formula	space group	system	method	remark	result
orthorhombic BaSr2CaO4	Cmmm, #65	biaxially strained by -2.4% in the (001) plane, cell otherwise fixed	LDA	-	energy relative to the unstrained structure 15.62 meV per atom; average in-plane normal stress (+ tensile, − compressive) -6.691 GPa
Cd3STe2	Cmc21	-	HSE06	-	theoretical minimum direct band gap 1.711 eV
orthorhombic CuGeO3	-	-	rVV10	not the ground state	lowest zone-centre optic mode frequency (negative when imaginary) 57.88 cm⁻¹
tetragonal Ir3ZnGa2	P4/mmm, #123	-	r2SCAN	-	volume 13.7 Å³ per atom
tetragonal KAg2SbSe4	I-42m, #121	+1% (100) biaxial strain	LDA	-	theoretical E_g 0.00 eV
BiSbSe2Te	P21/m	at 3 GPa	rVV10	-	lowest zone-centre optic mode frequency (negative when imaginary) 39.35 cm⁻¹
trigonal ordered Hf0.2Zr0.8Se2	P-3m1, #164	-	r2SCAN+rVV10	-	hole eff. mass (directional harmonic avg.) 0.532 m₀
orthorhombic AlVO4	Cmcm, #63	-	HSE06	-	theoretical minimum direct band gap 4.747 eV
monoclinic Ba2GeTe4	P21/m, #11	-	HSE06	-	lattice constant a 7.760 Å; b lattice parameter 7.668 Å; unit-cell parameter c 9.580 Å; mass density 5.259 g/cm3; avg. NN distance r_NN 2.840 Å; conventional-cell β 108.2 degrees
tetragonal K2GaH5	P4/mmm, #123	-	N12	-	total (electronic + ionic) dielectric constant 15.0
cubic Hf2RhZn	Fm-3m, #225	-	LAK	-	D(E) averaged from about 0.2 eV below to about 0.2 eV above E_F 0.776 states/eV per atom; average Fermi velocity 4.156 10⁵ m/s
TiRuO3	R-3	-	HSE06	-	lowest zone-centre optic mode frequency (negative when imaginary) 180.4 cm⁻¹